Computed values

r2SCAN run on Ag3O4Sb in P4_122 finished: density = 7.58 g/cm^3, decomposition energy ΔE_d (compound minus competing phases) = 6 meV atom⁻¹, cohesive energy = 3.59 eV per atom
PBEsol run on Sc4TiN5 in I4/m, wavelength: 555, thickness: 200 finished: absolute reflectance anisotropy between polarizations at 555 nm = 0 points
r2SCAN run on Ag6MoCl12 in R-3, (01-12) surface finished: WF = 6.53 eV
HSE06+D3 run on Ag2GeSeS2 in Cmc21 finished: calculated band gap = 1.59 eV